{"formula": "RuB2-type OsB2", "case": "(100)-oriented surface, 4.3 Å film", "xc": "GGA-PBE", "remark": "doubtful: it includes the strain energy of another functional's geometry", "surface energy σ [J m⁻²]": 2.74}
{"formula": "ScGe2SbTe5", "sg": "P3m1", "case": "neutral Sb vacancy, 36-atom cell", "xc": "r2SCAN+rVV10", "computed maximum gap around the Fermi energy [eV]": 0.641, "computed energy separation between the highest filled and lowest empty states [eV]": 0.000}
{"formula": "monoclinic GaAlO3", "case": "(100)-oriented surface, 11.8 Å film", "xc": "PBE+D3(BJ)", "electron affinity χ [eV]": 3.83}
{"formula": "orthorhombic GeSi3O8", "sg": "Pmmm", "case": "neutral Si vacancy (site 2 of 3), 36-atom cell", "xc": "GGA-PBEsol", "remark": "doubtful: the moment doesn't fit the electron count, so bands are partly filled on this k-mesh", "computed maximum gap around the Fermi energy [eV]": 3.607, "computed energy separation between the highest filled and lowest empty states [eV]": 0.000}
{"formula": "Hf4Co7Ge6", "sg": "Im-3m", "case": "Zr substituting for Hf, 12.5% Zr", "xc": "GGA-PBE", "electronic density of states near the Fermi level (within about 0.4 eV) [states/eV per atom]": 0.495}
{"formula": "hexagonal ScBC", "sg": "P6_3/mmc", "case": "(11-20)-oriented surface, 5.8 Å film", "xc": "PET-OMat-S (machine-learned potential)", "surface energy σ [J m⁻²]": 1.99}
{"formula": "α-quartz SiO2", "sg": "P3_221", "xc": "PBE0@PBE", "computed bandgap energy [eV]": 8.46, "experiment": "band gap = 8.9 eV (α-quartz)"}
{"formula": "trigonal ZrTi2N3", "sg": "P-3m1", "case": "neutral Zr-on-Ti antisite defect, 24-atom cell, from the pure elements", "xc": "PBE+rVV10L", "remark": "doubtful: it includes the strain energy of another functional's geometry", "E_form [eV]": 0.17}
{"formula": "orthorhombic W2Se3Te", "sg": "Pmn2_1", "case": "ultrathin sheet, 1 layer", "xc": "rev-vdW-DF2", "computed bandgap energy [eV]": 1.44}
{"formula": "tetragonal WGeSi", "sg": "I4mm", "case": "(100)-oriented surface, 4.9 Å film", "xc": "GGA-PBE", "WF [eV]": 4.78}
{"formula": "Ta2NbC3", "sg": "Immm", "case": "(001) surface, 14.1 Å film", "xc": "r2SCAN meta-GGA", "computed bandgap energy [eV]": 0.00}
{"formula": "rhombohedral BiRuO3", "sg": "R3c", "case": "neutral Bi-on-Ru antisite defect, 30-atom cell", "xc": "GGA-PBE", "electronic density of states near the Fermi level (within about 0.4 eV) [states/eV per atom]": 0.474}
{"formula": "hexagonal IrPtAu2", "sg": "P-6m2", "case": "(11-20)-oriented surface, 4.1 Å film", "xc": "DFT-LDA", "surface energy σ [J m⁻²]": 2.03}
{"formula": "rhombohedral MoSeTe", "sg": "R3m", "case": "ultrathin sheet, 2 layers", "xc": "rSCAN", "remark": "doubtful", "ionisation energy [eV]": 5.66}
{"formula": "tetragonal RhPtAl2", "sg": "P4/mmm", "case": "neutral Pt vacancy, under -2.25% of biaxial strain in the (001) plane, 32-atom cell, from the pure elements", "xc": "PET-OMat-S (machine-learned potential)", "E_form [eV]": 1.19}
{"formula": "trigonal CdZnO2", "sg": "P3m1", "case": "N dopant on an O site (next to 1 Cd and 3 Zn), 12.5% N", "xc": "RPBE", "remark": "doubtful", "net spin magnetization integrated over the cell [μ_B]": 0.987, "max. atomic spin moment ms [μ_B]": 0.477}
{"formula": "trigonal PbBrI", "sg": "P3m1", "xc": "DFT-LDA", "E_form [eV atom⁻¹]": -1.05}
{"formula": "Ga2TeSe", "sg": "R3m", "case": "sheet, 3 layers", "xc": "r2SCAN+rVV10", "remark": "doubtful", "ionisation energy [eV]": 5.61}
{"formula": "ZnSiN2", "sg": "R3m", "case": "S substituting for N (next to 1 Si), 1 in 14", "xc": "MACE-MPA-0 (machine-learned potential)", "ΔE_sub [eV]": 1.38}
{"formula": "MoGeSi", "sg": "I4mm", "case": "(100) surface, 11.5 Å film", "xc": "GGA-PBEsol", "electronic density of states near the Fermi level (within about 0.2 eV) [states/eV per atom]": 0.602}
{"formula": "tetragonal Pb5S4Se", "sg": "I4/mmm", "xc": "PET-MAD-S 1.6 (machine-learned potential)", "E_form [eV atom⁻¹]": -0.70}
{"formula": "rhombohedral Cd2HgZn2S5", "sg": "R3m", "case": "(11-20)-oriented surface, 6.1 Å film", "xc": "GGA-PBE", "ionisation energy [eV]": 5.89}
{"formula": "rhombohedral CsLuS2", "sg": "R-3m", "case": "(11-20)-oriented surface, 7.9 Å film", "xc": "r2SCAN+rVV10", "remark": "doubtful: it includes the strain energy of another functional's geometry", "surface energy σ [J m⁻²]": 0.67}
{"formula": "trigonal GaAl3As4", "sg": "P-3m1", "case": "(11-20)-oriented surface, 9.3 Å film", "xc": "GGA-PBEsol", "WF [eV]": 5.25}